Simulation summary

| formula | symmetry | system | method | result |
|---|---|---|---|---|
| Cs2Pd3Se4 | Fmmm | - | DFT-r2SCAN | crystallographic density D<sub>x</sub> 5.62 g/cm3; energy above the lowest-energy combination of other phases -84 meV per atom; E<sub>coh</sub> 3.51 eV atom⁻¹ |
| orthorhombic Sr<sub>5</sub>In<sub>2</sub>Bi<sub>6</sub> | No. 55 | - | r2SCAN+rVV10 | crystallographic density D<sub>x</sub> 6.90 g/cm3; energy above the lowest-energy combination of other phases -19 meV per atom; E<sub>coh</sub> 3.19 eV atom⁻¹; Fermi-level density of states 0.02 per eV per atom |
| monoclinic Ti<sub>2</sub>V<sub>3</sub>C<sub>4</sub> | No. 12 | - | DFT-r2SCAN | crystallographic density D<sub>x</sub> 5.33 g/cm3; energy above the lowest-energy combination of other phases 43 meV per atom; E<sub>coh</sub> 6.73 eV atom⁻¹; Fermi-level density of states 0.42 per eV per atom |
| monoclinic SrWN<sub>3</sub> | No. 14 | - | r2SCAN+rVV10 | crystallographic density D<sub>x</sub> 6.17 g/cm3; energy above the lowest-energy combination of other phases 103 meV per atom; E<sub>coh</sub> 5.76 eV atom⁻¹ |
| triclinic Al<sub>7</sub>CrW<sub>12</sub>O<sub>48</sub> | No. 1 | - | DFT-r2SCAN | crystallographic density D<sub>x</sub> 5.07 g/cm3; energy above the lowest-energy combination of other phases 15 meV per atom; E<sub>coh</sub> 6.39 eV atom⁻¹ |
| CsBiCl4 | C2/c | - | r2SCAN+rVV10 | crystallographic density D<sub>x</sub> 3.83 g/cm3; energy above the lowest-energy combination of other phases 41 meV per atom; E<sub>coh</sub> 3.07 eV atom⁻¹ |
| ScNbN2 | P4/mmm | - | r2SCAN+rVV10 | crystallographic density D<sub>x</sub> 6.37 g/cm3; energy above the lowest-energy combination of other phases 175 meV per atom; E<sub>coh</sub> 6.92 eV atom⁻¹; Fermi-level density of states 0.34 per eV per atom |
| Sc24CuZn12N12 | Amm2 | no spin | DFT-r2SCAN | crystallographic density D<sub>x</sub> 4.75 g/cm3; E<sub>coh</sub> 4.78 eV atom⁻¹; Fermi-level density of states 0.467 per eV per atom |